First-principles data

According to r2SCAN ΔSCF on r2SCAN+rVV10 geometries, a surface Ni atom (bonded to 6 Al and 4 Ni, and to O of the adsorbate; 0.2 Å below the adsorbate-free surface's top heavy atom) beside reacted CO2 (split into O (on Al and Ni) and CO (on Ni)) on clean NiAl(110) slab (at a coverage of 1.08/nm²) (remark: its lab check passed, but had no case like this; other products may be lower) has a Ni 2p3/2 core-level binding energy (CLBE, Fermi-level reference, aligned to one measured peak) of 852.49 eV, a binding energy offset of the nickel 2p3/2 photoemission peak from the substrate's own peak of -0.38 eV, an initial-state contribution to the Ni 2p3/2 core-level shift relative to the substrate peak of -0.08 eV and a final-state (screening) contribution to the Ni 2p3/2 binding energy shift from the substrate line of -0.30 eV.

According to PBEsol ΔSCF on r2SCAN+rVV10 geometries, a surface Ni atom (bonded to 4 Si, and to In of the adsorbate; 0.1 Å below the adsorbate-free surface's top heavy atom; one of 2 alike) beside reacted InMe3 (split into CH3In (on Ni and Si) and 2 × CH3 (on Si)) on bare NiSi(010), in the setting Pnma, whose b is the shortest axis (coverage 0.89 per nm²) (remark: its lab check passed, but had no case like this; the thin slab distorts; the surface is metastable, as it has a lower form; its calibration, in a metal, may not carry over; other products may be lower) has a Ni 2p3/2 core-level binding energy (CLBE, Fermi-level reference, aligned to one measured peak) of 852.85 eV.